Crystal; System; Method; Remark; Transition level above valence band of amorphous In3GaZn2O8 (+3/+1) [eV]
an O vacancy with added H near the interface of amorphous HfO2 on amorphous In3GaZn2O8; 0.5 Å into the amorphous In3GaZn2O8 from interface 1; HSE; "one site in one model; the passivant doesn't stay bonded at the defect; this method missed its lab check"; 1.63